First-principles data

We ran r2SCAN meta-GGA on Nd(OH)3 in P63/m and found that its number of electrons in occupied 5d states per Nd atom is 1.2, its occupied Nd 5d band centre relative to the VBM is -2.69 eV, its number of electrons in occupied 2p states per O atom is 4.9, its occupied O 2p band centre relative to the VBM is -2.36 eV, its number of electrons in occupied 1s states per H atom is 0.3 and its occupied H 1s band centre relative to the VBM is -5.18 eV.
We ran r²SCAN+U on CuMnV4O12 in C2 and found that its mean local plus induced spin moment per Cu atom is 1 μ_B and its mean local plus induced spin moment per Mn atom is 5 μ_B.